We ran DFT (r2SCAN) on ScZr2Ti in Pmmn, no. 59 and found that its volume is 22.1 Å³ per atom.
When Ag5Al7 in Pmm2, no. 25 is calculated with DFT (r2SCAN), the volume is 16.4 Å³ per atom.
When Ag5Au in Amm2, no. 38 is calculated with DFT (r2SCAN), the volume is 17.4 Å³ per atom.
When K6TlF12 in R-3, no. 148 is calculated with DFT (r2SCAN), the volume is 19.5 Å³ per atom.